{"compound": "KV(HPO3)2", "space_group": "Cmc21", "method": "HSE06", "calculated E_g [eV]": 2.95}
{"compound": "K3Zn2IrO6", "space_group": "C2/m, No. 12", "method": "HSE06", "calculated E_g [eV]": 1.04}
{"compound": "SrS3", "space_group": "Aea2, No. 41", "method": "HSE06", "calculated E_g [eV]": 2.02}
{"compound": "NaNbS6", "space_group": "Cc", "method": "GW (G0W0@r2SCAN)", "calculated E_g [eV]": 2.82}
{"compound": "AgSbSe2", "space_group": "C2/c", "experiment": "AgSbSe2 (Fm-3m): band gap 0.58 eV (298 K)", "method": "HSE06", "calculated E_g [eV]": 1.33}
{"compound": "BiCu2O2(PO4)", "space_group": "Pnma", "method": "HSE06", "calculated E_g [eV]": 3.64}
{"compound": "RaPuBr6", "space_group": "R-3, No. 148", "method": "HSE06", "calculated E_g [eV]": 2.10}
{"compound": "CsGe2SbCl8", "space_group": "P-1, No. 2", "method": "r2SCAN+rVV10", "calculated E_g [eV]": 2.58}
{"compound": "LiCu2BP2O8(OH)2", "space_group": "P2_12_12_1, No. 19", "method": "HSE06", "calculated E_g [eV]": 4.09}
{"compound": "Ba10LaBi9O30", "space_group": "P-1, No. 2", "method": "HSE06", "calculated E_g [eV]": 1.17}
{"compound": "K3CrRh2Se6", "space_group": "C2/m, No. 12", "method": "HSE06", "calculated E_g [eV]": 1.93}
{"compound": "Tb2Fe17N3", "space_group": "R-3m, No. 166", "method": "r²SCAN", "remark": "4f levels left out", "calculated E_g [eV]": 0.00}
{"compound": "C21H48N3NaZn", "space_group": "P1, No. 1", "method": "HSE06", "calculated E_g [eV]": 4.02}
{"compound": "Nb2MoSe6", "space_group": "C2/m, No. 12", "method": "HSE06", "calculated E_g [eV]": 0.00}
{"compound": "AgIr3O9", "space_group": "P2_1/m, No. 11", "method": "HSE06", "calculated E_g [eV]": 0.00}
{"compound": "Ce2ZrSe5", "space_group": "Pnma, No. 62", "method": "HSE06", "calculated E_g [eV]": 1.34}